First-principles data

Task: estimate the r2SCAN result for SrCdSiS4 in Ama2.
Answer: magnetic moment per atom 0.00 μB/atom

Q: What does r²SCAN+rVV10 give for C40 NbSi₂ in P6₂22, hexagonal?
A: The solar absorptance α_s (flat surface) is 50 %, the localized surface plasmon resonance quality factor −ε_1/ε_2 at 1550 nm is 0.00, the reflectance at 1550 nm is 43 % and the 1550 nm reflectivity contrast between light polarizations is 8 points.

Q: What does r2SCAN give for double perovskite LuBa₂SbO₆?
A: The density is 7.57 g/cc, the energy above the convex hull of competing phases is -120 meV per atom and the cohesive energy (E_coh) is 5.75 eV/atom.

Task: estimate the r²SCAN+rVV10 result for BaZn2Sb2 in I4/mmm.
Answer: magnetic moment per atom 0.00 μB/atom

Task: estimate the r²SCAN+rVV10 result for BaK₂O₂ in P-3m1, trigonal (remark: without LO-TO splitting).
Answer: ω_max(Γ) 347 cm^-1

Task: estimate the r2SCAN result for Lu₂O₂Te in I4/mmm, tetragonal.
Answer: E_f -3.15 eV/atom

Q: What does G0W0 with spin-orbit coupling give for Li₂SiO₃ in Cmc2₁, orthorhombic?
A: The computed bandgap is 8.98 eV.

Q: What does time-dependent r²SCAN give for AlW₈VSi₂ in P4₂/mmc, tetragonal?
A: The main peak position of the TDDFT energy-loss function is 23.6 eV.